DFT results

- ordered Hf0.5Zr0.5O2 (space group Pc, No. 7), tungsten-for-hafnium substitution neighboring a hydrogen interstitial, spin state with total moment 1 μB for defect charge -2 and 0 μB for defect charge -3, metastable form of the defect at charge -2: r2SCAN + one-dimensional multiphonon theory with HSE06 coupling (remark: such values missed their lab check badly, and real capture can be far faster) σ_n (direct multiphonon, 300 K, q = -2) 1.2e-18 cm²
- wurtzite AlN (space group P63mc), O on N's site next to S on N's site, charge 0, C1 symmetry, local vibrational mode: the only one, in a phonon gap: PBEsol at r2SCAN's lattice (remark: its lab check passed, but had no case like this) ω_harm 594 cm⁻¹
- trisilylamine adsorbed on Ge(100)-(2×1), with one Cl on each dimer atom, molecularly adsorbed at 0.78 per nm²: RPBE-D3//r2SCAN+rVV10 (remark: not checked against measurements; at best metastable, as a reacted form is lower in r2SCAN+rVV10) adsorption energy, negative when adsorption is favourable -0.30 eV
- adsorbate-free Cu(100), band of the rock of CH3 bonded to Si (the lower in wavenumber of 2 such; 3 modes per cell) at the reacting site after the step SiMe3(NMe2) → SiMe3* + NMe2*, cell area 1.0 nm²: GGA-PBEsol (remark: such values missed their lab check in r2SCAN+rVV10; the product may have lower forms) harmonic freq. (intensity-weighted avg.) 676 cm⁻¹
- (101) surface of α-cristobalite SiO2 with a single-silanol density of 4.9 nm⁻², O atom (in C12H21O5Ti; bonded to O and C; one of 2 alike) of the adsorbed product of the step O-Ti(C5Me5)(OMe)2* + O3 → O-Ti(OMe)2(C5Me5O3)* (earlier: Ti(C5Me5)(OMe)3 binds at O-H and loses OMe as MeOH), at a coverage of 0.61/nm²: r2SCAN ΔSCF on r2SCAN+rVV10 geometries (remark: its lab check passed, but had no case like this; the product may have lower forms; less sure, as electrons probably drifted into a level that the hole pulls down) E_B(O 1s) (adsorbate-free surface E_vac = 0, calibrated to one experimental line) 538.81 eV, O 1s relative binding energy (substrate line set to zero) 0.84 eV, final-state contribution to the O 1s core-level shift relative to the substrate peak -0.74 eV
- cubic Y2O3 (space group Ia-3), Ca on Y's site next to N on O's site, charge +3, C1 symmetry: HSE06 at r2SCAN's lattice average N–O bond length over 2 bonds to the defect N 1.353 Å
- reactant complex of the gas-phase ligand exchange MoO2(acac)2 + Al(CH3)2Cl → MoO2(acac)Cl + Al(acac)(CH3)2, singlet; acac: acetylacetonate: ωB97M-V//ωB97X-D3(BJ) (ωB97X-V for some structures) (remark: not checked against measurements) 298 K enthalpy referenced to the isolated reactants -128.8 kJ/mol
- Mo (space group Im-3m), kink in the step along [-111] on the (211) surface, unreconstructed, from the vicinal (15 7 10) surface with kinks 8.1 Å apart and terraces 11.6 Å wide, mean over the Mo atoms with 10 neighbours within 3.25 Å: GGA-PBEsol outward relaxation perpendicular to the vicinal surface relative to the bulk-terminated position -0.10 Å, mean bond strain with respect to the bulk crystal -1.8 %, occupied d-band center relative to the Fermi level -2.40 eV
- (100) face of TiN with no adsorbed species, one impact of a neutral 50 eV Ar atom, incident at 75° from the normal, on a line that passes 1.24 Å from N at the top and 1.97 Å from Ti 0.2 Å below the top, slab at 0 K, depths below the host's highest atom, negative above it: r2SCAN molecular dynamics (remark: one trajectory, not a mean) distance between the projectile and the closest atom at time 153.2 fs 4.56 Å
- Al_Cd-doped wurtzite CdS (P63mc, 2.78% of Cd sites, 5.5×10²⁰ cm⁻³), ordered neutral dopants, r2SCAN+rVV10 lattice parameters of the pristine host, spin-orbit coupling neglected: TASK on r2SCAN geometries (remark: not checked against measurements) Fermi energy measured from the bottom of the conduction band for rigid filling of the undoped host bands with as many electrons 0.822 eV, Fermi-level DOS of the undoped crystal in the rigid-band approximation (RBA) at the same electron density n 1.3e+21 per eV per cm³
- H3PO4-promoted aqueous-phase hydrolysis of the Ge-Si linkage in the GeH3-SiH3 cluster representing SiGe, adduct-free direct pathway, 1 M etchant, 3 added explicit waters: ωB97M-V/SMD//B3LYP-D4 (remark: this method missed its lab check; ωB97M-V's barriers for Ge and SiGe are far above those from measured etch rates) gas-phase electronic energy component of the Gibbs free energy of activation at 25 °C 164.1 kJ/mol, continuum solvation contribution to the Gibbs energy of activation at 25 °C -7.7 kJ/mol, ZPE contribution to ΔG‡ at 25 °C -9.7 kJ/mol, thermal enthalpy term in the activation free energy at 25 °C 1.6 kJ/mol, entropy term (-TΔS) of the free energy barrier at 25 °C 45.8 kJ/mol
- Ge diffusion along the coincidence interface of Cu(111) with N-terminated WC-type TaN(0001), matched at 4:3 surface cells, rotated by 30°, TaN strained by -0.6% and -0.6%: GGA-PBEsol (remark: the same calculation in r2SCAN missed its lab check; an idealized interface) energy of substitutional Ge relative to the lowest-energy Ge configuration there 0.00 eV, relative energy of the substitutional Ge–vacancy pair on Cu sites, referenced to the most stable Ge state there 0.34 eV